formula, symmetry, method, remark, lowest ω_opt(Γ) (< 0 if imaginary) [1/cm]
Mg2Sc2MoWO8, "C2/m, monoclinic", HISS, not the ground state, -143.2